Sr2NiCu3Si2 (P3m1), (11-20) surface, 6.1 Å film
functional: HSE06
density of electronic states g(E) within roughly 0.2 eV on either side of the Fermi level: 0.480 states/eV per atom

IrB (iridium monoboride) (P-6m2), (11-20) facet, 10.6 Å film
functional: r2SCAN+SOC
density of electronic states g(E) within roughly 0.2 eV on either side of the Fermi level: 0.440 states/eV per atom

WRuO4(1 0 0) surface (Cmmm), 6.8 Å film
functional: r²SCAN
density of electronic states g(E) within roughly 0.2 eV on either side of the Fermi level: 0.749 states/eV per atom

LaRh2Si2N(1 0 0) surface (I4/mmm), 8.0 Å film
functional: r2SCAN+SOC
density of electronic states g(E) within roughly 0.2 eV on either side of the Fermi level: 0.397 states/eV per atom